YScS<sub>3</sub> (Pnma, orthorhombic) by r²SCAN => one-dimensional r.m.s. amplitude of vibration of yttrium atoms at 0 K 0.042 Å, one-dimensional r.m.s. amplitude of vibration of scandium atoms at 0 K 0.048 Å, one-dimensional r.m.s. amplitude of vibration of sulfur atoms at 0 K 0.051 Å
Ti<sub>2</sub>Sn (P6<sub>3</sub>/mmc, hexagonal) by r²SCAN => one-dimensional r.m.s. amplitude of vibration of titanium atoms at 0 K 0.044 Å, one-dimensional r.m.s. amplitude of vibration of tin atoms at 0 K 0.035 Å